DFT results

formula, space group, method, result
KBaPdF6, Cm, HSE06 hybrid DFT, maximum magnitude of the atomic-sphere moment μ(Pd) 0.61 Bohr magnetons; maximum magnitude of the atomic-sphere moment μ(F) 0.13 Bohr magnetons
Ni17O4(AsO6)2(AsO4)4, P2/m, HSE06 hybrid DFT, maximum magnitude of the atomic-sphere moment μ(Ni) 1.70 Bohr magnetons